First-principles data

NaH2AsO4·H2O [No. 11] | r2SCAN+rVV10 | density: 2.74 g/cm³ | energy above competing phases: -3 meV/atom | cohesive energy: 3.88 eV/atom; vs lab value: NaH2AsO4(H2O) (phase not stated): density 2530 kg/m³ (298 K)
F2HfNiO2 [No. 109] | r2SCAN+U | magnetic moment: 0.00 μB per atom
Cu5InTi2 [No. 123] | r²SCAN | volume: 13.7 Å³ per atom
F2OPu [No. 194] | r2SCAN+rVV10 | density: 10.53 g/cm³ | cohesive energy: 5.83 eV/atom